First-principles data

When the (11-20) surface of WMo6Be6B8 [P63/m] is calculated with DFT (r2SCAN), the work function is 4.4 eV.
We ran DFT (r2SCAN) on sodium platinum oxide (Na3PtO4) [P2/c] and found that its net moment is 0.0 μB per atom.
When B2O5Th [P21/c] is calculated with DFT (r2SCAN), the hole self-trapping energy is 0.61 eV and the depth of the self-trapped hole's level is 2.03 eV.
When interstitial O in Nb2WB2 [P4/mbm] is calculated with DFT (r2SCAN), the binding energy of one added O atom is 0.54 eV, the volume that one added O atom takes up is 6.9 Å³ and the change of the cell's net moment with one O atom added is 0.00 μB.
When K2MgPd3S2 [P-3m1] is calculated with DFT (r2SCAN), the density is 3.88 g/cm³, the energy above competing phases is 220 meV/atom and the cohesive energy is 3.43 eV/atom.
When barium beryllium arsenide (BaBe2As2) [I4/mmm] is calculated with hybrid DFT (HSE06), the calculated least direct gap is 0.81 eV and the calculated band gap with spin-orbit coupling is 0.56 eV.
We ran a hydrogen-like model (on r2SCAN's band mass) on substitutional Hf on the Ga site (Hf(Ga)) in strontium neodymium gallium oxide (SrNdGaO4) [P4/nmm] (remark: a hydrogen-like estimate; 4f levels left out) and found that its defect's deepest level by HSE06, from the nearer band edge is 0.02 eV and its Hf's donor level below the conduction-band bottom, by HSE06 is 0.02 eV.
We ran r2SCAN+U on calcium tungsten oxide (Ca2W3O8) [Cm] and found that its density is 7.69 g/cm³ and its energy above competing phases is 170 meV/atom.
We ran DFT (r2SCAN) on scandium hafnium carbide (Sc6Hf2C7) [Fm-3m] and found that its net moment is 0.0 μB per atom.
We ran r2SCAN+rVV10 on CuNbMo2Se6 [P2/m] and found that its density is 6.91 g/cm³, its energy above competing phases is 39 meV/atom and its cohesive energy is 4.63 eV/atom.
When sodium platinum phosphide (Na2Pt8P) [Amm2] is calculated with DFT (r2SCAN), the energy of formation is -0.3 eV per atom.
When the (109) surface of Zr6Pd2Ag [I4/mmm] is calculated with DFT (r2SCAN), the surface energy is 1.6 J/m².
We ran DFT (r2SCAN) on zinc tungsten oxide (Zn3W3O8) [P63mc] and found that its volume is 13 Å³ per atom.
When Na3Li4SrAg2Mg2Te8 [Pm] is calculated with DFT (r2SCAN), the volume is 29 Å³ per atom.
We ran DFT (PBEsol) on the (310) surface of Ba2Cu2Ga [Immm] and found that its surface energy is 0.6 J/m².
When the (40-1) surface of Ba2NiGe2 [C2/m] (no spin) is calculated with DFT (r2SCAN), the work function is 2.1 eV.
When La8Mo8O35 [P-1] is calculated with r2SCAN+U, the density is 5.76 g/cm³ and the energy above competing phases is 65 meV/atom.
When a (0001) slab of Ru-Pt-Au compound RuPt2Au2 [R-3m] (sites: 1) is calculated with RPA, on RPBE's structures, the adsorption energy of H in the RPA is 0.22 eV, the adsorption energy of OOH in the RPA is 4.64 eV and the adsorption energy of H less that of OOH in the RPA is -4.42 eV.
We ran DFT (r2SCAN) on Bi18CCoIn4Zr30 [P31m] and found that its density is 9.54 g/cm³, its cohesive energy is 4.81 eV/atom and its states at Fermi level is 0.362 per eV per atom.
When Ca3SnSe4 [Cmmm] is calculated with hybrid DFT (HSE06), the calculated band gap is 2.4 eV.
When MoCoGa [F-43m] is calculated with DFT (r2SCAN), the shear modulus is 98 GPa and the Young's modulus is 253 GPa.
When a (112) slab of Th-Ag-In compound Th5AgIn2 [I4/mcm] is calculated with DFT (r2SCAN), the surface energy is 1.0 J/m².
When a (101) slab of yttrium hafnium gallium nitride (Y6Hf12Ga4N9) [C2/m] is calculated with DFT (r2SCAN), the work function is 3.6 eV.
When barium iron nitride (BaFeN2) [Cmce] is calculated with DFT (r2SCAN), the volume is 16 Å³ per atom.
We ran r2SCAN+rVV10 on a (100) slab of hafnium titanium tin oxide (Hf2TiSnO8) [P2] (against: Si) (remark: about 0.3 eV more on a face of like energy) and found that its semilocal ionisation energy is 8.18 eV and its semilocal electron affinity is 4.46 eV.
When a (11-22) slab of nickel tantalum silicide (Ni2TaSi) [P63/mmc] (non-spin-polarized) is calculated with DFT (PBEsol), the work function is 4.7 eV.
When BiF3In2O3 [P21/c] is calculated with r2SCAN+rVV10, the bulk modulus is 107 GPa.
When the GeNb2Te4(001) surface [P-1] is calculated with r2SCAN+rVV10, the ionization potential is 4.6 eV.
When a (001) slab of Ni-Ir-Zn-Al compound Ni6IrZn3Al2 [P1] (non-spin-polarized) is calculated with DFT (r2SCAN), the surface energy is 1.9 J/m².
When BeWO4 (beryllium tungstate) [F-43m] is calculated with G₀W₀@r2SCAN, the least direct gap by G0W0 from r2SCAN is 7.95 eV and the excess of the least direct gap over the band gap by G0W0 from r2SCAN is 0.00 eV.
When AsHf4N4Te [P-6m2] is calculated with DFT (r2SCAN), the volume is 16 Å³ per atom.
We ran DFT (r2SCAN) on HMo3N3 [P-3m1] and found that its bulk modulus is 323 GPa.